Crystal  Space group  System  Method  Remark  Result
Hf₄Zr₂GaBi₂  Amm2  -  rev-vdW-DF2  doubtful: it includes the strain energy of another functional's geometry  enthalpy of mixing ΔH_mix from the P6̄2m end members Hf₆GaBi₂ and Zr₆GaBi₂ -35.55 meV per atom
LaAl₂C₂(101̄1) surface  P3̄m1  11.0 Å film  r²SCAN  -  specific surface energy 1.38 J/m2
CmCdO₂  P4/mmm  -  HSEsol  -  volume 14.7 Å^3/atom
SbAt₃  R3̄  2D sheet, 2 layers  r²SCAN+D3(BJ)  -  computed band-gap energy 1.84 eV
LaPdHg(101̄0) surface  P6̄2m  13.4 Å film  rev-vdW-DF2  -  work function 3.34 eV
PdAu₈(110) surface  I4/mmm  18.2 Å film  HSE  -  computed band-gap energy 0.00 eV
La₂ZnIn(110) surface  P4/mmm  13.3 Å film  r²SCAN  -  N(E) within ~0.2 eV of EF 0.986 states/eV per atom
wolframite-type indium vanadate  P2/c  vanadium-site iron (Fe_V), 1 in 4  LDA+U  -  cell spin magnetic moment 2.998 Bohr magnetons; maximum local spin moment 2.600 Bohr magnetons
Ge₃Te₄(110) surface  C2/m  11.4 Å film  GAM  -  work function 4.63 eV
In₃Ga₃PSb₅  Cm  neutral interstitial hydrogen (Hᵢ), 36-atom cell, from the pure elements  TM  doubtful: it includes the strain energy of another functional's geometry  ΔEf 0.99 eV
Y3Ru3Ga8  C2/m  neutral Ga interstitial, 28-atom cell  HSE  -  N(E) within ~0.4 eV of EF 0.372 states/eV per atom
Ba₃RuN₃  P6₃/m  -  HSE  -  N(E) within ~0.4 eV of EF 0.607 states/eV per atom
NbPdCu4  F-43m  neutral Cu-on-Nb antisite, 24-atom cell, from the pure elements  HSE  doubtful: it includes the strain energy of another functional's geometry  ΔEf 0.24 eV
Ti₂VSn(110) surface  P4/mmm  4.7 Å film  HSE03  doubtful  work function 4.41 eV
tribarium silicate  I4/mcm  barium-site bismuth (BiBa) (10-fold site), 1 in 12  GGA-PBEsol  doubtful: differences from other cells or methods may come from unequal k-meshes, smearings or other settings  maximum local spin moment 0.138 Bohr magnetons
Nb5Mo  Cmmm  -  r²SCAN  -  N(E) within ~0.2 eV of EF 1.118 states/eV per atom
TaRu₂  I4₁/amd  -  r²SCAN  -  volume 15.0 Å^3/atom
ZrPdSi  Pnma  neutral Pd-on-Zr antisite, 24-atom cell  LDA (VWN)  -  computed highest occupied to lowest unoccupied eigenvalue gap 0.000 eV
ordered Ga₀.₅Al₀.₅As(112̄0) surface  P3̄m1  5.6 Å film  r²SCAN  doubtful: the cell's symmetry or starting geometry may have kept it from a lower structure  N(E) within ~0.2 eV of EF 0.453 states/eV per atom
V₂OH₄  C2/m  -  PET-OMat-S (machine-learned potential)  -  volume 8.4 Å^3/atom
MnGa₁₂(001) surface  Im3̄  7.5 Å film  HSE  doubtful: it includes the strain energy of another functional's geometry  specific surface energy 0.46 J/m2
1T-HfTe2  P-3m1  Sn substituting for Te, 1 in 18  r²SCAN+D3(BJ)  -  substitutional energy 2.71 eV
AuCu₂Zn  Pmmm  copper-site silver (AgCu), 1 in 16  SG4  -  N(E) within ~0.4 eV of EF 0.288 states/eV per atom
Ti₂Ir₂Co₂ZnIn  P4̄m2  indium-site tin (SnIn), 1 in 4  GGA-PBEsol  -  lattice parameter a 4.269 angstrom; c-axis lattice parameter 6.076 angstrom; mean dopant–neighbour distance over the 8 closest atoms 2.649 angstrom; change in cell volume per atom 0.192 %
SrGe₂O₅  C2/c  germanium-site indium (InGe) (6-fold site), 1 in 8  r²SCAN+D3(BJ)  -  substitutional energy 1.97 eV
Rb₂SrSn₂S₄  C2/m  -  GGA-PBEsol  -  E_f -1.12 eV per atom
MoNi7  Fm-3m  neutral Ni-on-Mo antisite, 32-atom cell  r²SCAN+rVV10  -  N(E) within ~0.4 eV of EF 1.152 states/eV per atom; spin polarization around the Fermi energy -52.26 %; cell spin magnetic moment 12.53 Bohr magnetons; maximum local spin moment 0.947 Bohr magnetons
TiPSe  Immm  -  v2-sregTM  -  computed band-gap energy 0.00 eV
silicon dioxide  P1  neutral interstitial iron (Feᵢ), 48-atom cell  r²SCAN  -  cell spin magnetic moment 4 Bohr magnetons; maximum local spin moment 3.329 Bohr magnetons
CuBiSF₂  Cmcm  -  GGA-PBEsol  -  incompressibility 49 GPa
C14 TiCr₂(101̄0) surface  P6₃/mmc  12.5 Å film  r²SCAN+rVV10  -  N(E) within ~0.2 eV of EF 0.945 states/eV per atom
NaGaAs(001) surface  C2/m  7.1 Å film  HISS  -  E_vac − E_CBM 2.12 eV